Computed values

AgInBi in F-43m, #216 / PBEsol (remark: without LO-TO splitting) / ω_max(Γ) 110 1/cm
Sr2CaZn9 in C2/m, #12 / PBEsol (remark: doubtful: it relaxed to a cell whose proportions differ from the given one's by over 8%; without LO-TO splitting) / ω_max(Γ) 205 1/cm
Ta3Ni4 in I4/mmm, #139 / PBEsol (remark: without LO-TO splitting) / ω_max(Γ) 247 1/cm
CsNa2TaS4 in I-42m / PBEsol (remark: without LO-TO splitting) / ω_max(Γ) 429 1/cm
SrAg2In5 in Immm, #71 / PET-MAD-S 1.6 (machine-learned potential) (remark: without LO-TO splitting) / ω_max(Γ) 164 1/cm
SmCoGe in Pnma, #62 / MACE-MPA-0 (machine-learned potential) (remark: without LO-TO splitting) / ω_max(Γ) 225 1/cm
Ca3InN3 in Cmcm, #63 / SevenNet-l3i5 (machine-learned potential) (remark: without LO-TO splitting) / ω_max(Γ) 543 1/cm
Cu8Si in I4/mmm, #139 / PBEsol (remark: without LO-TO splitting) / ω_max(Γ) 279 1/cm
NiAu5 in C2/m / PBEsol (remark: without LO-TO splitting) / ω_max(Γ) 205 1/cm
Ga3NPSb in P3m1, #156 / PET-MAD-S 1.6 (machine-learned potential) (remark: without LO-TO splitting) / ω_max(Γ) 572 1/cm
MgY6Ru5 in Immm / PBEsol (remark: without LO-TO splitting) / ω_max(Γ) 268 1/cm
BaCuBiTe3 in P21/m, #11 / PET-OMat-S+D3(BJ) (machine-learned potential) (remark: without LO-TO splitting) / ω_max(Γ) 161 1/cm